Relaxed structures from a DFT study of gaseous ScCp2H; name: bis(cyclopentadienyl)hydridoscandium

They can include metastable forms and fragments. An ion may have rearranged or come apart. Learned potentials proposed many of the starting structures.

The neutral form of ScCp2H (10 C, 11 H and 1 Sc atoms, singlet), relaxed in ωB97X-D3(BJ):
22
pbc="F F F"
Sc 0.316 0.302 0.36
C -1.32 2.011 0.991
C -1.773 0.787 1.54
C -2.098 -0.086 0.47
C -1.844 0.599 -0.744
C -1.36 1.893 -0.422
H -0.981 2.879 1.556
H -1.842 0.554 2.604
H -2.477 -1.105 0.563
H -1.99 0.198 -1.747
H -1.069 2.665 -1.137
C 1.346 -1.909 0.403
C 0.524 -1.865 -0.751
C 1.065 -0.9 -1.637
C 2.223 -0.351 -1.029
C 2.401 -0.975 0.23
H 1.197 -2.551 1.273
H -0.371 -2.463 -0.927
H 0.661 -0.629 -2.613
H 2.861 0.43 -1.447
H 3.195 -0.76 0.944
H 1.336 1.275 1.52

The cation of ScCp2H (10 C, 11 H and 1 Sc atoms, charge +1, doublet), relaxed in ωB97X-D3(BJ):
22
pbc="F F F"
Sc -0.423 0.16 0.255
C 1.099 1.604 -0.881
C 1.218 1.863 0.512
C -0.019 2.404 0.96
C -0.898 2.477 -0.153
C -0.209 1.981 -1.291
H 1.882 1.207 -1.527
H 2.11 1.711 1.121
H -0.246 2.729 1.978
H -1.919 2.866 -0.14
H -0.605 1.926 -2.307
C 0.128 -1.945 1.423
C 1.112 -1.751 0.398
C 0.48 -1.689 -0.842
C -0.997 -1.969 -0.66
C -1.141 -2.003 0.85
H 0.345 -2.018 2.491
H 2.184 -1.652 0.572
H 0.97 -1.608 -1.813
H -1.347 -2.89 -1.162
H -2.075 -2.222 1.372
H -1.649 -1.182 -1.154

The anion of ScCp2H (10 C, 11 H and 1 Sc atoms, charge -1, doublet), relaxed in ωB97X-D3(BJ):
22
pbc="F F F"
Sc -0.093 0.622 0.144
C 1.814 0.799 1.761
C 2.421 0.749 0.484
C 2.164 -0.526 -0.077
C 1.396 -1.266 0.859
C 1.171 -0.447 2
H 1.793 1.668 2.419
H 2.952 1.568 -0.005
H 2.478 -0.87 -1.064
H 1.024 -2.282 0.72
H 0.637 -0.736 2.907
C -1.1 -1.191 -1.23
C -2.037 -0.952 -0.188
C -2.571 0.347 -0.38
C -1.967 0.91 -1.527
C -1.049 -0.035 -2.059
H -0.514 -2.1 -1.366
H -2.296 -1.642 0.616
H -3.277 0.853 0.28
H -2.129 1.924 -1.895
H -0.444 0.088 -2.959
H -0.375 2.517 0.559

The neutral form of ScCpH (5 C, 6 H and 1 Sc atoms, doublet), relaxed in ωB97X-D3(BJ):
12
pbc="F F F"
Sc 1.071 0.481 -1.104
C 0.257 -1.2 0.394
C 0.537 -0.041 1.171
C -0.393 0.965 0.798
C -1.24 0.432 -0.198
C -0.843 -0.899 -0.451
H 0.754 -2.157 0.474
H 1.285 0.041 1.947
H -0.454 1.961 1.215
H -2.048 0.957 -0.69
H -1.309 -1.576 -1.155
H 2.383 1.036 -2.402

The cation of ScCpH (5 C, 6 H and 1 Sc atoms, charge +1, singlet), relaxed in ωB97X-D3(BJ):
12
pbc="F F F"
Sc -1.054 -1.123 -0.609
C -0.835 1.04 0.349
C -0.136 1.051 -0.882
C 0.935 0.13 -0.783
C 0.909 -0.447 0.511
C -0.192 0.112 1.205
H -1.698 1.644 0.597
H -0.372 1.665 -1.742
H 1.655 -0.095 -1.56
H 1.599 -1.182 0.896
H -0.489 -0.13 2.218
H -0.32 -2.664 -0.201

The anion of ScCpH (5 C, 6 H and 1 Sc atoms, charge -1, singlet), relaxed in ωB97X-D3(BJ):
12
pbc="F F F"
Sc 0.647 -0.328 -1.599
C 0.089 -1.128 0.696
C 0.772 0.093 0.895
C -0.017 1.132 0.363
C -1.196 0.566 -0.17
C -1.13 -0.833 0.038
H 0.434 -2.107 0.996
H 1.758 0.206 1.323
H 0.264 2.176 0.316
H -2.001 1.104 -0.65
H -1.87 -1.556 -0.278
H 2.249 0.674 -1.93
